Cs2WBr6 (space group Fm-3m), (111) surface, 12.2 Å film by LDA+SOC → calculated Eg 0.00 eV
VRh3Ga2 (space group P4/mmm, no. 123), (110) surface, 4.0 Å thick film by HSE12s → calculated Eg 0.00 eV
Hf4Ni3Cu (space group Pm, no. 6) by HSE06 → calculated Eg 0.00 eV
SrLa2Cu6 (space group P6/mmm), (10-10) surface, 6.4 Å film by HSE06 → calculated Eg 0.00 eV